DFT results

The band of the skeletal bend at C bonded to three C and Hf (mixed with the C-C stretch of CH3 bonded to C; the higher in wavenumber of 2 such; 2 modes per cell) at the reacting site after the step O-H* + Hf(MeCp)2Me(OMe) → O-Hf(MeCp)Me(OMe)* + MeCpH on OH-terminated α-cristobalite SiO<sub>2</sub>(101) with 4.9 single Si-OH groups per nm² (simulation cell of 1.6 nm²) was studied in r²SCAN+rVV10 (remark: such values missed their lab check in r2SCAN+rVV10; the product may have lower forms), where its lowest harmonic frequency in the band equals 639 1/cm and its ν̃_harm of the band's highest-wavenumber component equals 645 1/cm.